DFT results

Q: What does DFT (r2SCAN) give for Cl on O's site in amorphous InGaZnO4 of low density (5.24 g/cm³) (at an O site originally bonded to Zn at 2.02 Å, Zn at 2.04 Å, In at 2.22 Å, In at 2.23 Å) (remark: a learned potential made the glass; not checked against measurements; one site in one model; in a larger cell the conduction band may take its electrons)?
A: The charge-state transition level (+/-) under the CBM is -0.81 eV.